DFT results

Formula, Space group, Functional, Colour CIELAB (L*), Colour CIELAB (a*), Colour CIELAB (b*), Colour CIELAB (C*)
LaAu2AlSn, P4/nmm, r2SCAN, 77, -3, 1, 3
SrLaY2S4, P2/m, r2SCAN, 70, 2, 51, 51
Hf2Co2In, Immm, r2SCAN, 77, 1, 1, 2
La2Fe2Al, P4/mbm, r2SCAN, 81, 0.00, 4, 4
MgRh2PtB, P4/mmm, r2SCAN, 82, -1, 0.00, 1
VW5Cr4, P4/mmm, r2SCAN, 80, -1, 0.00, 1
YAgAuSi2, I-4m2, r2SCAN, 73, 0.00, -1, 1
Sr3Au4In4, Immm, r2SCAN, 78, 4, -1, 4